formula	system	functional	remark	result
amorphous In-Ga-Zn oxide (In:Ga:Zn = 1:2:1)	O atom (bonded to 1 In, 1 Ga and 1 Zn; 2.66 Å from the defect) at interstitial H (charge -1; as H on metal; nearest metals In at 1.7 Å, Ga at 2.5 Å, Ga at 3.1 Å, Ga at 3.1 Å and In at 3.2 Å)	r2SCAN	such values missed their lab check; a learned potential made the glass; usually not the lowest form at this charge	¹⁷O quadrupolar coupling constant C_Q 4.27 MHz; asymmetry parameter η of the electric field gradient tensor 0.59
amorphous oxide with a metal composition of In:Ga:Zn = 5:1:3	O atom (bonded to 1 In, 1 Ga and 2 Zn; 3.31 Å from the defect) at interstitial H (charge -1; as a hydroxyl; nearest metals Ga at 2.3 Å, Zn at 2.4 Å, In at 2.7 Å, Zn at 2.8 Å and In at 2.9 Å)	r2SCAN	such values missed their lab check; a learned potential made the glass; it may ionize in a larger cell; metals trap two of the electrons, and in HSE06 such forms are almost never as stable as charge +1; includes a lasting rearrangement of the glass	¹⁷O quadrupolar coupling constant C_Q 1.37 MHz; asymmetry parameter η of the electric field gradient tensor 0.71
amorphous In-Ga oxide (In:Ga = 2:1)	O atom (bonded to 3 In and 1 Ga at 1.93 to 2.41 Å), defect-free, quenched sample 4	LAK on r2SCAN geometries	such values missed their lab check; a learned potential made the glass	¹⁷O quadrupolar coupling constant C_Q -2.49 MHz
amorphous In-Zn-O with In:Zn = 1:2	O atom (bonded to 2 In and 2 Zn; 2.77 Å from the defect) at an O vacancy holding two H (charge 0; as two H on metals; the missing O was bonded to 1 In and 3 Zn; nearest metals Zn at 1.9 Å, Zn at 2.0 Å, In at 2.1 Å, Zn at 2.7 Å and Zn at 2.9 Å)	HSE06 on r2SCAN geometries	such values missed their lab check; a learned potential made the glass; the sign means little, as η is near 1	¹⁷O quadrupolar coupling constant C_Q 2.88 MHz
amorphous oxide with a metal composition of In:Ga:Zn = 1:3:2	O atom (bonded to 1 In and 2 Ga; 2.64 Å from the defect) at interstitial H (charge -1; as H on metal; nearest metals Zn at 1.6 Å, Ga at 1.9 Å, Ga at 2.7 Å, Zn at 2.7 Å and Zn at 3.6 Å)	HSE06 on r2SCAN geometries	such values missed their lab check; a learned potential made the glass; usually not the lowest form at this charge	¹⁷O quadrupolar coupling constant C_Q 3.97 MHz
amorphous oxide with a metal composition of In:Ga:Zn = 2:3:1	O atom (bonded to 1 In, 2 Ga and 1 Zn; 3.80 Å from the defect) at interstitial H (charge -1; as a hydroxyl; nearest metals Ga at 2.5 Å, In at 2.7 Å, Ga at 2.9 Å, In at 2.9 Å and Ga at 3.1 Å)	LAK on r2SCAN geometries	such values missed their lab check; a learned potential made the glass; metals trap two of the electrons, and in HSE06 such forms are almost never as stable as charge +1	¹⁷O quadrupolar coupling constant C_Q 3.04 MHz
amorphous oxide with a metal composition of In:Ga:Zn = 3:2:1	O atom (bonded to 2 In and 1 Ga at 1.93 to 2.18 Å), defect-free, quenched sample 3	LAK on r2SCAN geometries	such values missed their lab check; a learned potential made the glass	¹⁷O quadrupolar coupling constant C_Q -3.43 MHz
amorphous In-Ga-Zn oxide (In:Ga:Zn = 2:1:1)	O atom (bonded to 1 In, 1 Ga and 2 Zn; 2.81 Å from the defect) at an O vacancy with one H 3.1 Å away (charge -1; as H on metal; the missing O was bonded to 1 Ga and 2 Zn; the metals nearest to the vacant site are Zn at 1.6 Å, Ga at 1.6 Å, Zn at 2.2 Å, Zn at 2.6 Å and In at 3.3 Å)	r2SCAN	such values missed their lab check; a learned potential made the glass; the structure isn't a minimum in HSE06; it may ionize in a larger cell; metals trap two of the electrons, and in HSE06 such forms are almost never as stable as charge +1	¹⁷O quadrupolar coupling constant C_Q 3.94 MHz; asymmetry parameter η of the electric field gradient tensor 0.65
amorphous Ga-Zn oxide (Ga:Zn = 2:1)	O atom (bonded to 1 Ga and 2 Zn; to 1 Ga and 3 Zn without the defect; 3.00 Å from the defect) at an O vacancy with one H 2.5 Å away (charge -1; as H on metal; the missing O was bonded to 2 Ga and 2 Zn; the metals nearest to the vacant site are Zn at 1.6 Å, Ga at 2.1 Å, Ga at 2.2 Å, Zn at 2.4 Å and Ga at 3.6 Å)	LAK on r2SCAN geometries	such values missed their lab check; a learned potential made the glass; metals trap two of the electrons	¹⁷O quadrupolar coupling constant C_Q 3.97 MHz
amorphous Ga-Zn-O with Ga:Zn = 1:1	O atom (bonded to 2 Ga and 1 Zn; 2.85 Å from the defect) at an O vacancy holding one H (charge +1; as H on metal; the missing O was bonded to 1 Ga and 3 Zn; nearest metals Ga at 1.9 Å, Zn at 2.1 Å, Zn at 2.7 Å, Ga at 2.8 Å and Zn at 3.1 Å)	LAK on r2SCAN geometries	such values missed their lab check; a learned potential made the glass	¹⁷O quadrupolar coupling constant C_Q 5.13 MHz
amorphous oxide with a metal composition of In:Ga:Zn = 1:3:6	O atom (bonded to 1 In, 1 Ga and 1 Zn; 3.16 Å from the defect) at an O vacancy (charge 0; the missing O was bonded to 4 Zn; nearest metals Zn at 1.6 Å, Zn at 1.8 Å, Zn at 1.9 Å, Zn at 2.6 Å and Ga at 3.5 Å)	LAK on r2SCAN geometries	such values missed their lab check; a learned potential made the glass	¹⁷O quadrupolar coupling constant C_Q 5.05 MHz
amorphous Ga2O3	O atom (bonded to 2 Ga; 2.00 Å from the defect) at interstitial H (charge -1; as a hydroxyl; nearest metals Ga at 2.4 Å, Ga at 2.6 Å, Ga at 3.0 Å, Ga at 3.4 Å and Ga at 3.4 Å)	LAK on r2SCAN geometries	such values missed their lab check; a learned potential made the glass; metals trap two of the electrons; includes a lasting rearrangement of the glass	¹⁷O quadrupolar coupling constant C_Q 4.71 MHz
amorphous Ga-Zn-O with Ga:Zn = 1:5	O atom (bonded to 1 Ga and 2 Zn at 1.82 to 2.04 Å), defect-free, quenched sample 3	LAK on r2SCAN geometries	such values missed their lab check; a learned potential made the glass; the sign means little, as η is near 1	¹⁷O quadrupolar coupling constant C_Q 4.46 MHz
amorphous Ga-Zn-O with Ga:Zn = 5:1	O atom (bonded to 3 Ga; 3.27 Å from the defect) at an O vacancy holding one H (charge -1; as H on metal; the missing O was bonded to 2 Ga and 2 Zn; nearest metals Zn at 1.6 Å, Ga at 1.8 Å, Ga at 2.1 Å, Zn at 2.2 Å and Ga at 3.2 Å)	HSE06 on r2SCAN geometries	such values missed their lab check; a learned potential made the glass; metals trap two of the electrons	¹⁷O quadrupolar coupling constant C_Q -5.74 MHz
amorphous In-Ga-O with In:Ga = 1:2	O atom (bonded to 2 In and 1 Ga; 1.64 Å from the defect) at an O vacancy holding two H (charge +2; as one H on metal and a hydroxyl; the missing O was bonded to 1 In and 2 Ga; nearest metals Ga at 1.9 Å, In at 2.2 Å, Ga at 2.5 Å, Ga at 2.8 Å and Ga at 3.6 Å)	r2SCAN	such values missed their lab check; a learned potential made the glass	¹⁷O quadrupolar coupling constant C_Q -3.32 MHz; asymmetry parameter η of the electric field gradient tensor 0.77
amorphous Ga-Zn oxide (Ga:Zn = 1:2)	O atom (bonded to 2 Ga and 2 Zn at 1.92 to 2.04 Å), defect-free, quenched sample 6	LAK on r2SCAN geometries	such values missed their lab check; a learned potential made the glass	¹⁷O quadrupolar coupling constant C_Q 1.56 MHz
amorphous In-Ga-O with In:Ga = 1:5	O atom (bonded to 3 Ga; 2.88 Å from the defect) at an O vacancy holding one H (charge +1; as H on metal; the missing O was bonded to 3 Ga; nearest metals Ga at 1.9 Å, Ga at 2.2 Å, Ga at 2.5 Å, Ga at 3.4 Å and Ga at 3.4 Å)	HSE06 on r2SCAN geometries	such values missed their lab check; a learned potential made the glass; includes a lasting rearrangement of the glass	¹⁷O quadrupolar coupling constant C_Q 4.87 MHz
amorphous oxide with a metal composition of In:Ga:Zn = 2:1:3	O atom (bonded to 1 In and 2 Zn; 3.14 Å from the defect) at an O vacancy (charge +2; the missing O was bonded to 1 Ga and 3 Zn; nearest metals Zn at 2.2 Å, Ga at 2.2 Å, Zn at 2.2 Å, Zn at 2.6 Å and Ga at 3.2 Å)	LAK on r2SCAN geometries	such values missed their lab check; a learned potential made the glass; includes a lasting rearrangement of the glass	¹⁷O quadrupolar coupling constant C_Q 4.09 MHz
amorphous oxide with a metal composition of In:Ga:Zn = 1:4:1	O atom (bonded to 3 Ga and 1 Zn; 3.58 Å from the defect) at interstitial H (charge +1; as a hydroxyl; nearest metals Zn at 2.5 Å, Ga at 2.5 Å, Ga at 2.6 Å, Zn at 2.6 Å and Ga at 2.7 Å)	r2SCAN	such values missed their lab check; a learned potential made the glass	¹⁷O quadrupolar coupling constant C_Q -2.57 MHz; asymmetry parameter η of the electric field gradient tensor 0.88
amorphous oxide with a metal composition of In:Ga:Zn = 5:1:6	O atom (bonded to 3 In and 1 Zn; 2.65 Å from the defect) at an O vacancy holding one H (charge -1; as H on metal; the missing O was bonded to 3 In and 1 Ga; nearest metals In at 2.2 Å, In at 2.6 Å, Ga at 2.7 Å, In at 2.8 Å and In at 3.3 Å)	r2SCAN	such values missed their lab check; a learned potential made the glass; it may ionize in a larger cell; metals trap two of the electrons, and in HSE06 such forms are almost never as stable as charge +1	¹⁷O quadrupolar coupling constant C_Q 1.17 MHz; asymmetry parameter η of the electric field gradient tensor 0.59
amorphous oxide with a metal composition of In:Ga:Zn = 1:1:2	O atom (bonded to 1 Ga and 3 Zn; 2.86 Å from the defect) at interstitial H (charge -1; as a hydroxyl; nearest metals Ga at 2.3 Å, Zn at 2.4 Å, In at 3.0 Å, Ga at 3.1 Å and In at 3.1 Å)	HSE06 on r2SCAN geometries	such values missed their lab check; a learned potential made the glass; it may ionize in a larger cell; metals trap two of the electrons, and in HSE06 such forms are almost never as stable as charge +1	¹⁷O quadrupolar coupling constant C_Q -2.97 MHz
amorphous In-Ga-O with In:Ga = 3:1	O atom (bonded to 2 In and 1 Ga at 1.85 to 2.25 Å), defect-free, quenched sample 5	r2SCAN with semicore states	such values missed their lab check; a learned potential made the glass	¹⁷O quadrupolar coupling constant C_Q 4.90 MHz
amorphous In-Zn-O with In:Zn = 1:1	O atom (bonded to 1 In and 3 Zn; 3.41 Å from the defect) at an O vacancy holding one H (charge +1; as H on metal; the missing O was bonded to 1 In and 3 Zn; nearest metals Zn at 2.0 Å, In at 2.2 Å, Zn at 2.3 Å, In at 3.0 Å and Zn at 3.1 Å)	r2SCAN	such values missed their lab check; a learned potential made the glass; includes a lasting rearrangement of the glass	¹⁷O quadrupolar coupling constant C_Q 1.92 MHz; asymmetry parameter η of the electric field gradient tensor 0.17
amorphous oxide with a metal composition of In:Ga:Zn = 2:1:2	O atom (bonded to 3 In and 1 Ga at 1.89 to 2.35 Å), defect-free, quenched sample 5	LAK on r2SCAN geometries	such values missed their lab check; a learned potential made the glass	¹⁷O quadrupolar coupling constant C_Q 2.87 MHz
amorphous In-Ga-O with In:Ga = 1:1	O atom (bonded to 3 In and 1 Ga; 3.09 Å from the defect) at an O vacancy (charge 0; the missing O was bonded to 1 In and 2 Ga; nearest metals Ga at 1.5 Å, In at 1.6 Å, Ga at 2.6 Å, Ga at 3.3 Å and In at 3.4 Å)	LAK on r2SCAN geometries	such values missed their lab check; a learned potential made the glass	¹⁷O quadrupolar coupling constant C_Q -1.80 MHz
amorphous InGaZnO4 of low density (5.24 g/cm³)	O atom (bonded to 1 In, 1 Ga and 1 Zn; 2.77 Å from the defect) at interstitial H (charge +1; as a hydroxyl; nearest metals Zn at 2.5 Å, Zn at 2.6 Å, Ga at 3.3 Å, Zn at 3.4 Å and In at 3.4 Å)	HSE06 on r2SCAN geometries	such values missed their lab check; a learned potential made the glass; includes a lasting rearrangement of the glass	¹⁷O quadrupolar coupling constant C_Q 5.74 MHz
amorphous oxide with a metal composition of In:Ga:Zn = 3:1:1	O atom (bonded to 2 In, 1 Ga and 1 Zn; 2.74 Å from the defect) at an O vacancy holding two H (charge 0; as two H on metals; the missing O was bonded to 3 In and 1 Zn; nearest metals In at 2.1 Å, In at 2.1 Å, Zn at 2.3 Å, In at 2.5 Å and Zn at 2.9 Å)	r2SCAN	such values missed their lab check; a learned potential made the glass	¹⁷O quadrupolar coupling constant C_Q -2.27 MHz; asymmetry parameter η of the electric field gradient tensor 0.85
amorphous In-Zn-O with In:Zn = 2:1	O atom (bonded to 3 In and 1 Zn; to 3 In without the defect; 2.37 Å from the defect) at an O vacancy holding one H (charge +1; as H on metal; the missing O was bonded to 2 In and 1 Zn; nearest metals Zn at 1.8 Å, In at 2.1 Å, In at 2.6 Å, In at 3.7 Å and Zn at 3.8 Å)	LAK on r2SCAN geometries	such values missed their lab check; a learned potential made the glass; includes a lasting rearrangement of the glass; the sign means little, as η is near 1	¹⁷O quadrupolar coupling constant C_Q -3.78 MHz
amorphous In2O3	O atom (bonded to 4 In; 3.84 Å from the defect) at an O vacancy holding one H (charge -1; as H on metal; the missing O was bonded to 3 In; nearest metals In at 1.7 Å, In at 1.9 Å, In at 2.2 Å, In at 3.3 Å and In at 3.7 Å)	r2SCAN	such values missed their lab check; a learned potential made the glass; the structure isn't a minimum in HSE06; it may ionize in a larger cell; metals trap two of the electrons, and in HSE06 such forms are almost never as stable as charge +1	¹⁷O quadrupolar coupling constant C_Q -1.95 MHz; asymmetry parameter η of the electric field gradient tensor 0.74
amorphous In-Zn oxide (In:Zn = 5:1)	O atom (bonded to 3 In and 1 Zn; 2.74 Å from the defect) at an O vacancy with one H 3.7 Å away (charge -1; as H on metal; the missing O was bonded to 3 In; the metals nearest to the vacant site are In at 1.9 Å, In at 2.0 Å, In at 2.4 Å, In at 2.7 Å and Zn at 4.0 Å)	r2SCAN	such values missed their lab check; a learned potential made the glass; the structure isn't a minimum in HSE06; it may ionize in a larger cell; metals trap two of the electrons, and in HSE06 such forms are almost never as stable as charge +1	¹⁷O quadrupolar coupling constant C_Q 2.12 MHz; asymmetry parameter η of the electric field gradient tensor 0.89
amorphous In-Zn oxide (In:Zn = 1:3)	O atom (bonded to 1 In and 3 Zn; 1.98 Å from the defect) at an O vacancy (charge +2; the missing O was bonded to 2 In and 2 Zn; nearest metals Zn at 2.1 Å, Zn at 2.5 Å, In at 2.5 Å, Zn at 2.9 Å and In at 2.9 Å)	HSE06 on r2SCAN geometries	such values missed their lab check; a learned potential made the glass; includes a lasting rearrangement of the glass	¹⁷O quadrupolar coupling constant C_Q 2.85 MHz